Simulation summary

| Crystal | Case | Functional | Remark | Result |
|---|---|---|---|---|
| carbon interstitial (C_i) in the vicinity of the Al2O3–4H-SiC(0001) interface | 4.0 Å inside the a-Al2O3 layer from interface 2, the (000-1) C face of 4H-SiC, (1 Al, 2 O) bonding in the +2 charge state, 5 Al in the -4 charge state | DFT-HSE06 | one site in one model; a metastable level; includes a wider rearrangement of the stack; not converged with the cell's size; its depth differs with its charge; this method missed its lab check | transition level above valence band of 4H-SiC (-1/-2) 1.95 eV; transition level below conduction band of 4H-SiC (-1/-2) 1.19 eV; transition level above valence band of amorphous Al2O3 (-1/-2) 4.03 eV; transition level below conduction band of amorphous Al2O3 (-1/-2) 1.41 eV |
| bare W(110) slab | C atom (in C2H6Al; bonded to 3 H and Al, and to W of the surface) of the adsorbed product of the step AlHMe2 → AlMe2* + H*, at a coverage of 0.88/nm² | RPBE ΔSCF on r2SCAN+rVV10 geometries | its lab check passed, but had no case like this; the product may have lower forms | core-level C 1s binding energy (from the Fermi level, calibrated to one measured line) 283.45 eV |